Computed values

We ran LDA on P substituting for C (site 1 of 2) in Si5C2Ge3 in Cm (1 in 6) and found that its density of states within about 0.4 eV of the Fermi level is 0.155 states/eV per atom.

We ran r2SCAN on neutral Y on the Sn site in cubic YSn₃ (cell size N_atoms = 32) and found that its density of states within about 0.4 eV of the Fermi level is 0.509 states/eV per atom.

We ran RPBE on a Ta substitutional on Lu in L12 LuGa₃ (x_Ta = 25%) (remark: doubtful: the k-mesh, or the interpolation on it, may be too coarse) and found that its density of states within about 0.4 eV of the Fermi level is 0.332 states/eV per atom.

We ran PBEsol on Sn substituting for Si in NiSi2 in Fm-3m (1 in 16) and found that its density of states within about 0.4 eV of the Fermi level is 0.303 states/eV per atom.